Calculated properties

Formula & Case & Method & Remark & Intrinsic-atomic-orbital (IAO) charge of In (ground state) [e] \\
\hline
a-HfO2-coated a-InGa3Zn2O8 & In atom (bonded to 5 O at 2.07 to 2.33 Å; 2.9 Å from the defect's centre; 2.2 Å into the amorphous InGa3Zn2O8 from the interface) at a Ga vacancy with added 2 H (charge -1; 2.9 Å into the amorphous InGa3Zn2O8 from the interface) in a stack & DFT-HSE06 & one small model of the interface; includes a wider rearrangement of the stack & 1.15 \\